compound	method	harmonic mean of the directional hole effective masses [m₀]
CsCl-type strontium monoxide	DFT-r2SCAN	0.762